Computed values

[DD-PBE0 on HSE06 geometries] ordered Hf0.5Zr0.5O2 (No. 7), complex formed by Al incorporated on the Hf sublattice and Ti incorporated on the Hf sublattice, polar orthorhombic phase, Hf and Zr in alternate (001) planes, charge 0, spin 1/2, about C1 symmetry, nucleus: Ti with 7 O at 1.84 to 2.71 Å, part of the defect, 2.71 Å from the atom with the most spin (remark: transition-metal guests' couplings missed their lab check; a lower, rearranged state exists): ⁴⁷Ti Fermi contact term a_iso = 0.95 MHz, axial component of the ⁴⁷Ti hyperfine tensor, (A∥ − a_iso)/2 = -0.07 MHz